Task: estimate the r²SCAN result for the (112) surface of Ac2Be2O5 (C2/c).
Answer: surface energy 1.0 J/m2

Task: estimate the r²SCAN result for the (010) surface of Ni4Si (Cmmm).
Answer: surface energy 2.4 J/m2

Q: What does r²SCAN give for the (111) surface of In4GeS4 (Pa-3)?
A: The surface energy is 0.6 J/m2.

Q: What does r²SCAN give for MnCs2Te2(110) (Ibam)?
A: The surface energy is 0.1 J/m2.

Q: What does r²SCAN give for the (10-11) surface of YHf3N4 (P63/mmc)?
A: The surface energy is 2.1 J/m2.

Task: estimate the r2SCAN+rVV10 result for chalcopyrite copper gallium telluride(102).
Answer: surface energy 0.5 J/m2

Task: estimate the r²SCAN result for Cu4SrSi2(131) (Cmmm).
Answer: surface energy 1.2 J/m2

Task: estimate the r2SCAN+rVV10 result for LiRbTe(001) (P4/nmm).
Answer: surface energy 0.2 J/m2

Task: estimate the r2SCAN+rVV10 result for the (301) surface of In4Te (I4/m) (remark: perhaps lowered by a distortion).
Answer: surface energy 0.3 J/m2

Task: estimate the r²SCAN result for the (10-11) surface of NiAs2O6 (P-31m).
Answer: surface energy 1.1 J/m2

Q: What does r2SCAN+rVV10 give for GaZnAgTe3(150) (C222_1)?
A: The surface energy is 0.5 J/m2.

Q: What does r2SCAN+rVV10 give for SnFe5(010) (Cmmm)?
A: The surface energy is 1.8 J/m2.

Task: estimate the r²SCAN result for Ni4Ca3Si4(105) (Immm) (without spin polarization).
Answer: surface energy 1.2 J/m2

Q: What does r²SCAN give for In2ZnAg6(010) (Cmcm)?
A: The surface energy is 0.7 J/m2.

Task: estimate the r²SCAN result for Fe5Si(01-12) (P-3m1).
Answer: surface energy 2.3 J/m2

Q: What does r²SCAN give for the (331) surface of Sc2Zr2O7 (Fd-3m)?
A: The surface energy is 0.5 J/m2.

Task: estimate the r2SCAN+rVV10 result for the (0001) surface of InGeS3 (P-31m).
Answer: surface energy 0.1 J/m2

Task: estimate the r2SCAN+rVV10 result for CdI2-type cobalt iodide(10-11) (remark: perhaps lowered by a distortion).
Answer: surface energy 0.3 J/m2

Task: estimate the r²SCAN result for the (121) surface of YAP (yttrium orthoaluminate).
Answer: surface energy 1.7 J/m2

Q: What does r2SCAN+rVV10 give for the (100) surface of Cs2SnTe5 (I4/mcm)?
A: The surface energy is 0.3 J/m2.

Task: estimate the r²SCAN result for SnAlPd4Mn2(11-23) (R-3m).
Answer: surface energy 1.4 J/m2

Task: estimate the r²SCAN result for Ir7Mo(110) (Fm-3m).
Answer: surface energy 3.1 J/m2

Task: estimate the r²SCAN result for the (121) surface of Ba3GeO (Pnma) (remark: perhaps lowered by a distortion).
Answer: surface energy 0.5 J/m2

Task: estimate the r2SCAN+U result for the (11-22) surface of CaNi2F6 (P-31m).
Answer: surface energy 0.8 J/m2